crystal; symmetry; method; result
Ba4Ag2Mn2O2(AsO3)(AsO4)3; P1, triclinic; r2SCAN+U shifted to the HSE06 gap; "principal refractive index at 589 nm (axis inclined 4° to c) 1.90; index of refraction at 589 nm for light polarized almost perpendicular to the ac-plane 1.97; n(589 nm) nearly ⊥ bc 1.99"
Ba2InAsTe5; Cmc21; r2SCAN shifted to the HSE06 gap+SOC; "refractive index along the a axis at 589 nm 4.49; index of refraction along b at a wavelength of 589 nm 3.37; refractive index nc at 589 nm 3.97"
C20H12ClFO2S; P-1; r2SCAN+rVV10 shifted to the HSE06 gap; "refractive index at 589 nm in a direction 35° from the a axis 1.73; 589 nm refractive index along an indicatrix axis inclined at 34° to b 1.89; principal refractive index at 589 nm (axis inclined 45° to c) 2.32"
Y3Ag3TeS8; R-3m, rhombohedral; r2SCAN shifted to the HSE06 gap; "index of refraction at 589 nm for light polarized perpendicular to the c-axis 3.20; refractive index nc at 589 nm 2.84"